| Compound | System | Theory | Remark | Gibbs energy barrier at 25 °C (largest rise from the reactants or any minimum reached first) [kJ/mol] | Log10 of the Eyring rate per bond in s⁻¹ (25 °C, 1 mol/L of etchant) |
|---|---|---|---|---|---|
| Ge–O bond cleavage in Ge(OH)3-OGe(OH)3 (a cluster model of GeO2) by HF2⁻ in aqueous solution | with 4 extra explicit water molecules and 1 M etchant, via an associative route | r²SCAN-D4/SMD//B3LYP-D4 | this method missed its lab check | 19.8 | 9.3 |
| splitting of the silicon model compound Si(SiH3)(OH)2-SiH3 at the Si-Si bond by the OH⁻ anion in water | with 4 extra explicit water molecules and 1 M etchant, via an associative route | r²SCAN-D4/SMD//B3LYP-D4 | this method missed its lab check | 59.1 | 2.4 |